lead(IV) oxide in Pnma by SevenNet-l3i5 (machine-learned potential) → E − E(Pnnm) 57.96 meV/atom
Al$_{2}$BAs$_{3}$ in P3m1 by WC → volume per atom 20 Å³/atom
Sc$_{3}$MoRu$_{2}$ in P4/mmm by hybrid DFT (HSE06) → compression modulus 139 GPa
Pt2Au in I4/mmm by hybrid DFT (HSE06) → calculated band gap E$_{g}$ 0.0 eV
ilmenite-type LN in R$\bar{3}$, (11$\bar{2}$0) plane strained biaxially by +1% by DFT (r2SCAN) → frequency of the lowest Γ-point optical mode (negative values denote imaginary frequencies) 169.8 cm^-1
Mo$_{2}$Sn$_{3}$Pb in Fmm2 by PET-OMat-S (machine-learned potential) → volume per atom 22 Å³/atom
LaRhF6 in R-3 by DFT (r2SCAN) (remark: doubtful: it relaxed to a cell whose proportions differ from the given one's by over 8%) → compression modulus 18 GPa
RbCdP in P$\bar{6}$m2 by hybrid DFT (HSE06) → volume per atom 31 Å³/atom
Ta$_{2}$PdSb$_{3}$ in P$\bar{4}$m2 by DFT (r2SCAN) → electronic DOS in a window of about ±0.4 eV centered on the Fermi energy 0.564 states/eV per atom
B$_{2}$NP in Pmn2$_{1}$ by DFT (r2SCAN) → hole effective mass (harmonic mean over directions) 0.352 m_e
Y$_{2}$VPO$_{8}$ in I$\bar{4}$m2 by DFT (PBEsol) → ΔE$_{f}$ -3.1 eV per atom
Ag2CdGeSeSTe2 in Cm by DFT (PBEsol) → Debye temperature from elastic wave velocities 175.4 K